MgNiRhZn (F-43m) | r2SCAN | ε_2^inter(3 eV): 8.2 | ε_2^inter(5 eV): 6.1
Rb(H₂SeO₃)(HSeO₃) (P2₁2₁2₁) | r2SCAN | hole effective mass along [100]: 3.7 mₑ | effective hole mass parallel to b: 5.8 mₑ
Ce₂UPu₃N₆ (C2/m) | r2SCAN | N(E_F) including spin-orbit coupling: 0.70 per eV per atom
Pb₂Pd(SeO₃)₂Cl₂ (P2₁/c) | r2SCAN | hole effective mass perpendicular to the ab plane: 1.4 mₑ | effective hole mass parallel to b: 2.0 mₑ | hole effective mass along [100]: 2.4 mₑ
ScPd6Cu5 (Cmmm) | r2SCAN | mean Bader charge on scandium atoms: 1.64 e | mean Bader charge on palladium atoms: -0.42 e | mean Bader charge on copper atoms: 0.18 e
α-zinc metaphosphate (C2/c) | r2SCAN | first-order pressure coefficient of the electronic gap: 53.3 meV/GPa | computed hydrostatic deformation potential of the gap (dE_g/dlnV): -4.46 eV | computed derivative of the smallest direct gap with respect to ln V: -3.91 eV | bulk modulus (K): 83.8 GPa
MgCrVO₄ (Imma) | r²SCAN+U | site-resolved magnetic moment (Cr): 2.44 Bohr magnetons | site-resolved magnetic moment (V): -1.52 Bohr magnetons
CsAuNpS₃ (Cmcm) | r²SCAN+rVV10 shifted to the HSE06 gap | refractive index n_a at 589 nm: 3.00 | refractive index n along [010] at λ = 589 nm: 2.40 | n (E ∥ c, λ = 589 nm): 3.35